First-principles data

clean Co(0001) surface, Cl atom (in Cl4W; bonded to W, and to Co of the surface; one of 3 alike) of the adsorbed product of the step WCl5 → WCl4* + Cl*, coverage 1.19 per nm² | r2SCAN+rVV10 (remark: the program warned about the relaxation's electronic state; the product may have lower forms) | bonded Cl–W distance: 2.40 Å | adsorbate–surface Cl–Co bond length: 2.37 Å | vertical offset Δz from the highest non-H atom of the pre-adsorption surface: 2.4 Å